First-principles data

[DFT-PBEsol] tetragonal Ca2PtAu (space group P4/mmm): stiffness matrix element C33 = 93.02 GPa, stiffness matrix element C44 = 34.51 GPa, isotropic Poisson ratio (VRH) = 0.309, v_L (polycrystal) = 3.400 km s⁻¹, transverse elastic wave velocity in the polycrystal = 1.787 km s⁻¹, Debye characteristic temperature from elastic data = 213.9 K
[DFT-r2SCAN] cubic Ti2MnFe (space group Fm-3m), (110) facet, 6.2 Å film (remark: doubtful): density of states N(E) averaged over approximately E_F ± 0.2 eV = 0.857 states/eV per atom, electron spin polarization in an energy window around E_F = -28.59 %, maximum atom-resolved spin moment = 3.333 Bohr magnetons